crystal, space group, theory, density of states within about 0.2 eV of the Fermi level [states/eV per atom]
Ca₂Pt₆Si, C2/m, r2SCAN meta-GGA, 0.322